Crystal, Symmetry, Functional, Result
monoclinic Zr2Sc3N4, C2/m, r²SCAN, real relative permittivity (n² − k²) at 633 nm -0.08; imaginary permittivity ε″ at 633 nm 12
orthorhombic Ta5Sb, Cmmm, r²SCAN, distance between nearest tantalum atoms 2.83 Å; d_NN(Ta–Sb) 2.90 Å
triclinic H7IO10S, P-1, r²SCAN+rVV10, stiffness coefficient c44 18.7 GPa; stiffness coefficient c55 12.1 GPa; stiffness coefficient c66 10.3 GPa; stiffness coefficient c14 -2.4 GPa; stiffness coefficient c15 -0.3 GPa; stiffness coefficient c16 -0.1 GPa
triclinic C14H9Cl2NO5, P-1, r²SCAN+SOC, SOC-induced valence-band spin splitting 0.00 meV; valence-band spin-splitting strength α_v 0.00 eV Å; conduction-electron spin splitting 0.00 meV; conduction-band spin-splitting coefficient α 0.00 eV Å
tetragonal PdFeBr4, I-4, HSE06, computed direct band gap 2.34 eV
monoclinic Zn4AgPt, C2/m, r²SCAN, energy width ΔE of the hyperbolic window 0.00 eV; interband ε_2 averaged over 800–2500 nm 38
Cs2(N3)Cl, P4/mbm, r²SCAN+rVV10, mean Bader basin volume V_Bader of Cs 35.4 Å³; mean Bader basin volume V_Bader of N 14.5 Å³; mean Bader basin volume V_Bader of Cl 36.9 Å³
cubic GaRhNiSc, F-43m, r²SCAN, mean Bader charge on scandium atoms 1.54 e; mean Bader charge on nickel atoms -0.50 e; mean Bader charge on rhodium atoms -1.17 e; mean Bader charge on gallium atoms 0.13 e